DFT results

At the r²SCAN level, a missing oxygen atom with 2 added hydrogen atoms near the Si(001)/Si4O5N2 interface (4.7 Å from interface 1 on the amorphous Si4O5N2 side) (remark: one site in one model; the defect moves or rebonds away from this site; its rebonding leaves an atom further out short of a bond; its depth differs with its charge; not checked against measurements) shows a binding energy (positive if bound) relative to 2 separate atoms of interstitial H 4.3 Å into the amorphous Si4O5N2 (Fermi level at the VBM of Si) of 4.47 eV.